Calculations on Ti4V(PO4)6 (R-3) with r²SCAN+U yield an avg. Bader charge (Ti) of 2.51 e, an avg. Bader charge (V) of 1.64 e, an avg. Bader charge (P) of 3.91 e and an avg. Bader charge (O) of -1.46 e.